Computed values

formula, space group, case, method, remark, result
trigonal Ti2RuAl, P3m1, -, r²SCAN+SOC, -, calculated bandgap 0.00 eV
AlBN2, Pm, +3.6% shear strain between [010] and [100], HSE06@PBE, -, calculated lowest direct bandgap 4.468 eV
cubic SrMg3O4, Pm-3m, -, PBEsol, -, bulk modulus B 128 GPa
SnPbSe2, P4/mmm, -, PBEsol, doubtful: the cell and its end members may not have kept one structure, ΔH_mix relative to PbSe (Fm-3m) and SnSe (Fm-3m) 7.423 meV atom⁻¹
9R elemental lithium, -, -, PBE, -, electronic density of states near the Fermi level (within about 0.4 eV) 0.472 states/eV per atom; total energy with respect to the body-centered cubic phase -1.09 meV atom⁻¹
tetragonal TiIrAl, I4mm, -, PBE, -, electronic density of states near the Fermi level (within about 0.2 eV) 0.879 states/eV per atom; average Fermi velocity 2.313 10⁵ m/s
LuTiN2, P4/mmm, -, PET-OMAD-S (machine-learned potential), -, vt (polycrystal) 4.324 km/s; θD from the mean sound velocity 638.7 K
orthorhombic FeP2 (iron diphosphide), Pnnm, on the lattice of RuP2, PBE0, -, calculated lowest direct bandgap 2.313 eV